{"compound": "Ca3Zn9Al2", "space_group": "Immm, orthorhombic", "method": "r2SCAN", "interband contribution to ε_2 at 3 eV": 11, "interband contribution to ε_2 at 5 eV": 4.6}
{"compound": "CoIr", "space_group": "P-6m2", "method": "r2SCAN", "interband contribution to ε_2 at 0.5 eV": 33, "interband contribution to ε_2 at 0.75 eV": 29, "interband contribution to ε_2 at 1 eV": 33, "interband contribution to ε_2 at 1.25 eV": 41, "interband contribution to ε_2 at 1.5 eV": 52, "interband contribution to ε_2 at 2 eV": 40}
{"compound": "Sc2RuGe2", "space_group": "C2/m, monoclinic", "method": "r2SCAN", "interband contribution to ε_2 at 3 eV": 15, "interband contribution to ε_2 at 5 eV": 9.5}
{"compound": "Y6InGe2Te3", "space_group": "C2/m", "method": "r²SCAN+rVV10", "interband contribution to ε_2 at 3 eV": 9.4, "interband contribution to ε_2 at 5 eV": 9.0}
{"compound": "Y17Al12", "space_group": "I-43m, cubic", "method": "r2SCAN", "interband contribution to ε_2 at 3 eV": 13, "interband contribution to ε_2 at 5 eV": 6.1}
{"compound": "VGaAl", "space_group": "I4/mmm", "method": "r2SCAN", "interband contribution to ε_2 at 3 eV": 24, "interband contribution to ε_2 at 5 eV": 17}
{"compound": "Sc2Rh2Ga", "space_group": "Immm, orthorhombic", "method": "r2SCAN", "interband contribution to ε_2 at 0.5 eV": 85, "interband contribution to ε_2 at 0.75 eV": 38, "interband contribution to ε_2 at 1 eV": 19, "interband contribution to ε_2 at 1.25 eV": 14, "interband contribution to ε_2 at 1.5 eV": 15, "interband contribution to ε_2 at 2 eV": 15}
{"compound": "LaRh4In", "space_group": "F-43m, cubic", "method": "r2SCAN", "interband contribution to ε_2 at 0.5 eV": 103, "interband contribution to ε_2 at 0.75 eV": 65, "interband contribution to ε_2 at 1 eV": 44, "interband contribution to ε_2 at 1.25 eV": 39, "interband contribution to ε_2 at 1.5 eV": 33, "interband contribution to ε_2 at 2 eV": 26}
{"compound": "ZrNbMn", "space_group": "I4mm, tetragonal", "method": "r2SCAN", "interband contribution to ε_2 at 0.5 eV": 56, "interband contribution to ε_2 at 0.75 eV": 59, "interband contribution to ε_2 at 1 eV": 62, "interband contribution to ε_2 at 1.25 eV": 49, "interband contribution to ε_2 at 1.5 eV": 39, "interband contribution to ε_2 at 2 eV": 25}
{"compound": "V2Mo6Cr", "space_group": "P-3m1, trigonal", "method": "r2SCAN", "interband contribution to ε_2 at 3 eV": 25, "interband contribution to ε_2 at 5 eV": 16}
{"compound": "LiYb3Cd2", "space_group": "P-3m1, trigonal", "method": "r2SCAN", "interband contribution to ε_2 at 3 eV": 7.0, "interband contribution to ε_2 at 5 eV": 4.0}
{"compound": "BaAgInGe2", "space_group": "I-4m2, tetragonal", "method": "r2SCAN", "interband contribution to ε_2 at 0.5 eV": 48, "interband contribution to ε_2 at 0.75 eV": 36, "interband contribution to ε_2 at 1 eV": 29, "interband contribution to ε_2 at 1.25 eV": 23, "interband contribution to ε_2 at 1.5 eV": 19, "interband contribution to ε_2 at 2 eV": 17}
{"compound": "Ba3Pt2In9", "space_group": "Immm, orthorhombic", "method": "r2SCAN", "interband contribution to ε_2 at 0.5 eV": 69, "interband contribution to ε_2 at 0.75 eV": 49, "interband contribution to ε_2 at 1 eV": 40, "interband contribution to ε_2 at 1.25 eV": 27, "interband contribution to ε_2 at 1.5 eV": 24, "interband contribution to ε_2 at 2 eV": 20}
{"compound": "Au2NiAl", "space_group": "P4mm, tetragonal", "method": "r2SCAN", "interband contribution to ε_2 at 0.5 eV": 60, "interband contribution to ε_2 at 0.75 eV": 54, "interband contribution to ε_2 at 1 eV": 27, "interband contribution to ε_2 at 1.25 eV": 24, "interband contribution to ε_2 at 1.5 eV": 18, "interband contribution to ε_2 at 2 eV": 12}
{"compound": "Ca2Rh3Ir2B4", "space_group": "Fmmm, orthorhombic", "method": "r2SCAN", "interband contribution to ε_2 at 3 eV": 11, "interband contribution to ε_2 at 5 eV": 7.8}
{"compound": "MgPtAl4", "space_group": "Cmcm, orthorhombic", "method": "r2SCAN", "interband contribution to ε_2 at 3 eV": 14, "interband contribution to ε_2 at 5 eV": 4.8}
{"compound": "La2ScPd3Sn4", "space_group": "P-4m2", "method": "r2SCAN", "interband contribution to ε_2 at 3 eV": 10, "interband contribution to ε_2 at 5 eV": 8.1}
{"compound": "ScPd6Sb2", "space_group": "C2/m, monoclinic", "method": "r2SCAN", "interband contribution to ε_2 at 0.5 eV": 58, "interband contribution to ε_2 at 0.75 eV": 46, "interband contribution to ε_2 at 1 eV": 37, "interband contribution to ε_2 at 1.25 eV": 27, "interband contribution to ε_2 at 1.5 eV": 19, "interband contribution to ε_2 at 2 eV": 15}
{"compound": "SrLa3Al2", "space_group": "Pmc2_1, orthorhombic", "method": "r2SCAN", "interband contribution to ε_2 at 0.5 eV": 47, "interband contribution to ε_2 at 0.75 eV": 37, "interband contribution to ε_2 at 1 eV": 38, "interband contribution to ε_2 at 1.25 eV": 34, "interband contribution to ε_2 at 1.5 eV": 31, "interband contribution to ε_2 at 2 eV": 21}
{"compound": "HoPdZn", "space_group": "P-62m", "method": "r2SCAN", "interband contribution to ε_2 at 0.5 eV": 113, "interband contribution to ε_2 at 0.75 eV": 72, "interband contribution to ε_2 at 1 eV": 35, "interband contribution to ε_2 at 1.25 eV": 27, "interband contribution to ε_2 at 1.5 eV": 18, "interband contribution to ε_2 at 2 eV": 11}
{"compound": "Cs2Au2Cd3", "space_group": "C2/m", "method": "r2SCAN", "interband contribution to ε_2 at 0.5 eV": 52, "interband contribution to ε_2 at 0.75 eV": 38, "interband contribution to ε_2 at 1 eV": 28, "interband contribution to ε_2 at 1.25 eV": 21, "interband contribution to ε_2 at 1.5 eV": 15, "interband contribution to ε_2 at 2 eV": 7.4}
{"compound": "Ba2Ag3Ga4Al", "space_group": "P-4m2, tetragonal", "method": "r2SCAN", "interband contribution to ε_2 at 3 eV": 9.3, "interband contribution to ε_2 at 5 eV": 5.1}
{"compound": "Sr3MgGa", "space_group": "Cmcm, orthorhombic", "method": "r2SCAN", "interband contribution to ε_2 at 3 eV": 4.1, "interband contribution to ε_2 at 5 eV": 2.1}
{"compound": "Cu8GaAl2", "space_group": "C2/m", "method": "r2SCAN", "interband contribution to ε_2 at 0.5 eV": 96, "interband contribution to ε_2 at 0.75 eV": 35, "interband contribution to ε_2 at 1 eV": 14, "interband contribution to ε_2 at 1.25 eV": 7.8, "interband contribution to ε_2 at 1.5 eV": 5.8, "interband contribution to ε_2 at 2 eV": 8.2}
{"compound": "Mg2Pd5Te", "space_group": "Pbam", "method": "r2SCAN", "interband contribution to ε_2 at 3 eV": 9.5, "interband contribution to ε_2 at 5 eV": 5.4}
{"compound": "Ag3Br4", "space_group": "I4_1/amd, tetragonal", "method": "r²SCAN+rVV10", "interband contribution to ε_2 at 0.5 eV": 2.7, "interband contribution to ε_2 at 0.75 eV": 2.8, "interband contribution to ε_2 at 1 eV": 6.7, "interband contribution to ε_2 at 1.25 eV": 2.9, "interband contribution to ε_2 at 1.5 eV": 1.5, "interband contribution to ε_2 at 2 eV": 1.2}
{"compound": "Mg6Zn5Sn", "space_group": "Immm, orthorhombic", "method": "r2SCAN", "interband contribution to ε_2 at 0.5 eV": 143, "interband contribution to ε_2 at 0.75 eV": 45, "interband contribution to ε_2 at 1 eV": 24, "interband contribution to ε_2 at 1.25 eV": 18, "interband contribution to ε_2 at 1.5 eV": 18, "interband contribution to ε_2 at 2 eV": 22}
{"compound": "Ca2Ni6GeC", "space_group": "R-3m, rhombohedral", "method": "r2SCAN", "interband contribution to ε_2 at 0.5 eV": 77, "interband contribution to ε_2 at 0.75 eV": 62, "interband contribution to ε_2 at 1 eV": 43, "interband contribution to ε_2 at 1.25 eV": 28, "interband contribution to ε_2 at 1.5 eV": 19, "interband contribution to ε_2 at 2 eV": 12}
{"compound": "ZrRhGa", "space_group": "P-62m", "method": "r2SCAN", "interband contribution to ε_2 at 3 eV": 18, "interband contribution to ε_2 at 5 eV": 12}
{"compound": "Sc2C", "space_group": "Cmcm, orthorhombic", "method": "r2SCAN", "interband contribution to ε_2 at 0.5 eV": 12, "interband contribution to ε_2 at 0.75 eV": 16, "interband contribution to ε_2 at 1 eV": 14, "interband contribution to ε_2 at 1.25 eV": 12, "interband contribution to ε_2 at 1.5 eV": 11, "interband contribution to ε_2 at 2 eV": 14}
{"compound": "HfFeCoSn", "space_group": "F-43m, cubic", "method": "r2SCAN", "interband contribution to ε_2 at 0.5 eV": 30, "interband contribution to ε_2 at 0.75 eV": 30, "interband contribution to ε_2 at 1 eV": 20, "interband contribution to ε_2 at 1.25 eV": 19, "interband contribution to ε_2 at 1.5 eV": 16, "interband contribution to ε_2 at 2 eV": 15}
{"compound": "CaMg4Pd15", "space_group": "P4/mmm, tetragonal", "method": "r2SCAN", "interband contribution to ε_2 at 3 eV": 11, "interband contribution to ε_2 at 5 eV": 5.0}